Q: What does HSE06 on r2SCAN geometries give for the O atom (of those within 4 Å) whose 1s level changes most at interstitial H (charge -1) in amorphous indium gallium zinc oxide with an atomic ratio of In:Ga:Zn = 2:1:2 (remark: such values missed their lab check; a learned potential made the glass; some sites aren't minima in HSE06; some sites include a lasting rearrangement of the glass; most sites probably have a lower form)?
A: The size of the quadrupole coupling C_Q of ¹⁷O (mean over 28 sites) is 4.03 MHz, the size of the quadrupole coupling C_Q of ¹⁷O (lowest of 28 sites) is 2.00 MHz, the size of the quadrupole coupling C_Q of ¹⁷O (highest of 28 sites) is 6.09 MHz, the scatter (1σ) of the size of the quadrupole coupling C_Q of ¹⁷O (over 28 sites) is 1.12 MHz, the size of the quadrupole coupling C_Q of ¹⁷O (mean over the 3 sites where it's bonded to 2 In and 2 Zn) is 3.41 MHz and the size of the quadrupole coupling C_Q of ¹⁷O (mean over the 4 sites where it's bonded to 3 In) is 4.66 MHz.

Q: What does HSE06 on r2SCAN geometries give for the O atom (of those within 4 Å) whose 1s level changes most at interstitial H (charge -1) in amorphous Ga₂O₃ (a-Ga₂O₃) (remark: such values missed their lab check; a learned potential made the glass; some sites aren't minima in HSE06; some sites include a lasting rearrangement of the glass; most sites probably have a lower form)?
A: The size of the quadrupole coupling C_Q of ¹⁷O (mean over 33 sites) is 4.85 MHz, the size of the quadrupole coupling C_Q of ¹⁷O (lowest of 33 sites) is 2.23 MHz, the size of the quadrupole coupling C_Q of ¹⁷O (highest of 33 sites) is 6.61 MHz and the scatter (1σ) of the size of the quadrupole coupling C_Q of ¹⁷O (over 33 sites) is 1.08 MHz.

Task: estimate the r²SCAN result for the O atom (of those within 4 Å) whose 1s level changes most at an O vacancy (charge +2) in amorphous indium gallium zinc oxide with an atomic ratio of In:Ga:Zn = 3:1:1 (remark: such values missed their lab check; a learned potential made the glass; some sites aren't minima in HSE06; some sites include a lasting rearrangement of the glass).
Answer: size of the quadrupole coupling C_Q of ¹⁷O (mean over 34 sites) 3.56 MHz, size of the quadrupole coupling C_Q of ¹⁷O (lowest of 34 sites) 1.25 MHz, size of the quadrupole coupling C_Q of ¹⁷O (highest of 34 sites) 6.85 MHz, scatter (1σ) of the size of the quadrupole coupling C_Q of ¹⁷O (over 34 sites) 1.45 MHz and size of the quadrupole coupling C_Q of ¹⁷O (mean over the 5 sites where it's bonded to 2 In, 1 Ga and 1 Zn) 2.99 MHz

Task: estimate the r²SCAN result for the O atom (of those within 4 Å) whose 1s level changes most at an O vacancy (charge +2) in a-InGaZnO₄ (cooling rate 3 K/ps) (remark: such values missed their lab check; a learned potential made the glass; some sites aren't minima in HSE06; some sites include a lasting rearrangement of the glass).
Answer: size of the quadrupole coupling C_Q of ¹⁷O (mean over the 3 sites where it's bonded to 3 In) 5.66 MHz, size of the quadrupole coupling C_Q of ¹⁷O (mean over the 4 sites where it's bonded to 1 In, 1 Ga and 1 Zn) 4.30 MHz and size of the quadrupole coupling C_Q of ¹⁷O (mean over the 4 sites where it's bonded to 1 In, 1 Ga and 2 Zn) 2.69 MHz

Q: What does HSE06 on r2SCAN geometries give for the O atom (of those within 4 Å) whose 1s level changes most at an O vacancy holding one H (charge -1; with two electrons trapped on metals) in amorphous indium gallium zinc oxide with an atomic ratio of In:Ga:Zn = 4:1:1 (remark: such values missed their lab check; a learned potential made the glass; most sites may ionize in a larger cell; some sites aren't minima in HSE06; some sites include a lasting rearrangement of the glass; most sites are probably less stable than at charge +1)?
A: The size of the quadrupole coupling C_Q of ¹⁷O (mean over 23 sites) is 3.97 MHz, the size of the quadrupole coupling C_Q of ¹⁷O (lowest of 23 sites) is 1.04 MHz, the size of the quadrupole coupling C_Q of ¹⁷O (highest of 23 sites) is 6.16 MHz, the scatter (1σ) of the size of the quadrupole coupling C_Q of ¹⁷O (over 23 sites) is 1.52 MHz, the size of the quadrupole coupling C_Q of ¹⁷O (mean over the 3 sites where it's bonded to 2 In and 1 Zn) is 4.58 MHz and the size of the quadrupole coupling C_Q of ¹⁷O (mean over the 6 sites where it's bonded to 3 In) is 5.45 MHz.

Task: estimate the LAK on r2SCAN geometries result for the O atom (of those within 4 Å) whose 1s level changes most at an O vacancy (charge +2) in amorphous ternary oxide containing indium and gallium in a mole ratio of 1 to 5 (remark: such values missed their lab check; a learned potential made the glass; some sites aren't minima in HSE06; most sites include a lasting rearrangement of the glass).
Answer: size of the quadrupole coupling C_Q of ¹⁷O (mean over 38 sites) 4.96 MHz, size of the quadrupole coupling C_Q of ¹⁷O (lowest of 38 sites) 2.24 MHz, size of the quadrupole coupling C_Q of ¹⁷O (highest of 38 sites) 7.16 MHz, scatter (1σ) of the size of the quadrupole coupling C_Q of ¹⁷O (over 38 sites) 1.17 MHz, size of the quadrupole coupling C_Q of ¹⁷O (mean over the 4 sites where it's bonded to 2 Ga) 4.89 MHz and size of the quadrupole coupling C_Q of ¹⁷O (mean over the 20 sites where it's bonded to 3 Ga) 5.25 MHz

Q: What does HSE06 on r2SCAN geometries give for the O atom (of those within 4 Å) whose 1s level changes most at an O vacancy (charge +2) in amorphous In-Ga oxide (In:Ga = 1:2) (remark: such values missed their lab check; a learned potential made the glass; some sites include a lasting rearrangement of the glass)?
A: The size of the quadrupole coupling C_Q of ¹⁷O (mean over 37 sites) is 5.04 MHz, the size of the quadrupole coupling C_Q of ¹⁷O (lowest of 37 sites) is 0.40 MHz, the size of the quadrupole coupling C_Q of ¹⁷O (highest of 37 sites) is 7.44 MHz, the scatter (1σ) of the size of the quadrupole coupling C_Q of ¹⁷O (over 37 sites) is 1.85 MHz, the size of the quadrupole coupling C_Q of ¹⁷O (mean over the 8 sites where it's bonded to 3 Ga) is 6.14 MHz and the size of the quadrupole coupling C_Q of ¹⁷O (mean over the 5 sites where it's bonded to 2 In and 1 Ga) is 6.16 MHz.

Q: What does HSE06 on r2SCAN geometries give for a hydroxyl's O at interstitial H (charge -1; with two electrons trapped on metals) in amorphous ternary oxide containing gallium and zinc in a mole ratio of 1 to 5 (remark: such values missed their lab check; a learned potential made the glass; some sites may ionize in a larger cell; most sites include a lasting rearrangement of the glass; most sites are probably less stable than at charge +1)?
A: The size of the quadrupole coupling C_Q of ¹⁷O (mean over 30 sites) is 5.39 MHz, the size of the quadrupole coupling C_Q of ¹⁷O (lowest of 30 sites) is 2.85 MHz, the size of the quadrupole coupling C_Q of ¹⁷O (highest of 30 sites) is 7.30 MHz, the scatter (1σ) of the size of the quadrupole coupling C_Q of ¹⁷O (over 30 sites) is 1.10 MHz, the size of the quadrupole coupling C_Q of ¹⁷O (mean over the 5 sites where it's bonded to 1 Ga and 1 Zn) is 6.04 MHz and the size of the quadrupole coupling C_Q of ¹⁷O (mean over the 3 sites where it's bonded to 1 Ga and 2 Zn) is 5.51 MHz.

Q: What does LAK on r2SCAN geometries give for a hydroxyl's O at interstitial H (charge -1; with two electrons trapped on metals) in amorphous indium gallium zinc oxide with an atomic ratio of In:Ga:Zn = 1:4:1 (remark: such values missed their lab check; a learned potential made the glass; some sites may ionize in a larger cell; some sites aren't minima in HSE06; most sites include a lasting rearrangement of the glass; most sites are probably less stable than at charge +1)?
A: The size of the quadrupole coupling C_Q of ¹⁷O (mean over 34 sites) is 5.89 MHz, the size of the quadrupole coupling C_Q of ¹⁷O (lowest of 34 sites) is 2.47 MHz, the size of the quadrupole coupling C_Q of ¹⁷O (highest of 34 sites) is 7.50 MHz, the scatter (1σ) of the size of the quadrupole coupling C_Q of ¹⁷O (over 34 sites) is 1.18 MHz, the size of the quadrupole coupling C_Q of ¹⁷O (mean over the 7 sites where it's bonded to 2 Ga) is 6.42 MHz and the size of the quadrupole coupling C_Q of ¹⁷O (mean over the 7 sites where it's bonded to 1 In and 1 Ga) is 6.17 MHz.

Q: What does r²SCAN give for a hydroxyl's O at interstitial H (charge +1) in amorphous In-Ga oxide (In:Ga = 3:1) (remark: such values missed their lab check; a learned potential made the glass; some sites aren't minima in HSE06; some sites include a lasting rearrangement of the glass)?
A: The size of the quadrupole coupling C_Q of ¹⁷O (mean over 33 sites) is 5.31 MHz, the size of the quadrupole coupling C_Q of ¹⁷O (lowest of 33 sites) is 3.54 MHz, the size of the quadrupole coupling C_Q of ¹⁷O (highest of 33 sites) is 6.87 MHz, the scatter (1σ) of the size of the quadrupole coupling C_Q of ¹⁷O (over 33 sites) is 0.89 MHz, the size of the quadrupole coupling C_Q of ¹⁷O (mean over the 9 sites where it's bonded to 2 In and 1 Ga) is 5.20 MHz and the size of the quadrupole coupling C_Q of ¹⁷O (mean over the 17 sites where it's bonded to 3 In) is 5.13 MHz.

Task: estimate the HSE06 on r2SCAN geometries result for the O atom (of those within 4 Å) whose 1s level changes most at an O vacancy (charge +2) in amorphous In-Ga-Zn oxide (In:Ga:Zn = 1:2:1) (remark: such values missed their lab check; a learned potential made the glass; some sites aren't minima in HSE06; some sites include a lasting rearrangement of the glass).
Answer: size of the quadrupole coupling C_Q of ¹⁷O (mean over the 3 sites where it's bonded to 3 Ga) 5.95 MHz, size of the quadrupole coupling C_Q of ¹⁷O (mean over the 3 sites where it's bonded to 2 In and 1 Ga) 5.25 MHz, size of the quadrupole coupling C_Q of ¹⁷O (mean over the 3 sites where it's bonded to 1 In and 2 Ga) 5.30 MHz and size of the quadrupole coupling C_Q of ¹⁷O (mean over the 4 sites where it's bonded to 1 In, 2 Ga and 1 Zn) 3.55 MHz

Task: estimate the HSE06 on r2SCAN geometries result for the O atom (of those within 4 Å) whose 1s level changes most at interstitial H (charge -1) in amorphous ternary oxide containing indium and zinc in a mole ratio of 2 to 1 (remark: such values missed their lab check; a learned potential made the glass; some sites may ionize in a larger cell; some sites aren't minima in HSE06; some sites include a lasting rearrangement of the glass; most sites probably have a lower form).
Answer: size of the quadrupole coupling C_Q of ¹⁷O (mean over 33 sites) 3.59 MHz, size of the quadrupole coupling C_Q of ¹⁷O (lowest of 33 sites) 1.21 MHz, size of the quadrupole coupling C_Q of ¹⁷O (highest of 33 sites) 5.91 MHz, scatter (1σ) of the size of the quadrupole coupling C_Q of ¹⁷O (over 33 sites) 1.28 MHz, size of the quadrupole coupling C_Q of ¹⁷O (mean over the 4 sites where it's bonded to 2 In and 1 Zn) 4.91 MHz and size of the quadrupole coupling C_Q of ¹⁷O (mean over the 4 sites where it's bonded to 2 In and 2 Zn) 3.48 MHz

Task: estimate the LAK on r2SCAN geometries result for a hydroxyl's O at an O vacancy holding two H (charge +2) in amorphous ternary oxide containing indium and zinc in a mole ratio of 1 to 1 (remark: such values missed their lab check; a learned potential made the glass; some sites aren't minima in HSE06; some sites include a lasting rearrangement of the glass).
Answer: size of the quadrupole coupling C_Q of ¹⁷O (mean over 7 sites) 4.78 MHz, size of the quadrupole coupling C_Q of ¹⁷O (lowest of 7 sites) 3.97 MHz, size of the quadrupole coupling C_Q of ¹⁷O (highest of 7 sites) 5.95 MHz and scatter (1σ) of the size of the quadrupole coupling C_Q of ¹⁷O (over 7 sites) 0.84 MHz

Q: What does r²SCAN give for the O atom (of those within 4 Å) whose 1s level changes most at an O vacancy holding one H (charge +1) in amorphous In-Zn oxide (In:Zn = 1:5) (remark: such values missed their lab check; a learned potential made the glass; some sites include a lasting rearrangement of the glass)?
A: The size of the quadrupole coupling C_Q of ¹⁷O (mean over 19 sites) is 2.82 MHz, the size of the quadrupole coupling C_Q of ¹⁷O (lowest of 19 sites) is 1.20 MHz, the size of the quadrupole coupling C_Q of ¹⁷O (highest of 19 sites) is 5.55 MHz, the scatter (1σ) of the size of the quadrupole coupling C_Q of ¹⁷O (over 19 sites) is 1.37 MHz, the size of the quadrupole coupling C_Q of ¹⁷O (mean over the 4 sites where it's bonded to 2 In and 2 Zn) is 2.42 MHz and the size of the quadrupole coupling C_Q of ¹⁷O (mean over the 5 sites where it's bonded to 1 In and 3 Zn) is 2.70 MHz.